Calculations on the Ti–Sc complex (Ti(Si)–Sc(Si)) in 4H-SiC (4H polytype, charge 0, spin 1/2, on the quasi-cubic site of Si and the quasi-cubic site of Si, about C1 symmetry, nucleus: C with 3 Si at 1.86 to 1.88 Å and 1 Sc at 2.17 Å, with the most spin) with DFT-HSE06 yield an isotropic HFCC for ¹³C of 60.9 MHz, a dipolar ¹³C hyperfine coupling constant T (A∥ = a_iso + 2T) of 54.2 MHz, a spin density integrated over the atom's Voronoi cell of 0.572 electrons, a PAW-sphere s spin population of the atom of 0.019 electrons and a p-orbital spin population in the atom's PAW sphere of 0.306 electrons.